DFT results

compound & symmetry & system & theory & remark & result \\
\hline
HgSc4As4Se & R3m & +3% strain applied along the [11-20] axis & LDA & - & volume per atom 27.0 Å3/atom \\
Hf3MoZr2C2N4 & Amm2 & - & HSE06 & doubtful & spin polarisation in the vicinity of the Fermi level -14.05 % \\
HfAuCu4 & F-43m & at 4 GPa & optB86b-vdW & - & volume per atom 13.4 Å3/atom \\
AgZnSO4F & C2/c & - & BEEF-vdW & - & electron effective mass 0.47 mₑ \\